DFT results

[PBEsol at r²SCAN's lattice] zinc blende silicon carbide, Al–P defect pair (Al_{Si}–P_{Si}), 3C polytype, charge 0, Cs symmetry: interatomic distance d_P–C from the defect P, averaged over 4 adjacent C atoms = 1.815 Å